Calculated properties

Calculations on the Si3H8 adsorbate on (021)-oriented C49 TiSi2 terminated by its Si plane (lattice constants a < c < b) with detailed balance with unit sticking on optB88-vdW//rev-vdW-DF2 (remark: the same calculation in rev-vdW-DF2 missed its lab check on binding energies; an adsorbate has partly split) yield a log10 of the desorption rate constant in s⁻¹ at 200 °C of 9.6, a log10 of the desorption rate constant in s⁻¹ at 300 °C of 11.1 and a log10 of the desorption rate constant in s⁻¹ at 400 °C of 12.1.

With DFT-PBEsol, we obtain for a 3-atom Rh cluster on bare β-Mo2N(001) (remark: the same calculation in r2SCAN+rVV10 missed its lab check; reactions weren't searched for, so a lower one may exist) an energy of a surface-bond-breaking form relative to the ground-state intact form of -0.75 eV.